r2SCAN+U+rVV10 run on TlVI4 (P-1) finished: calculated band-gap energy = 0.12 eV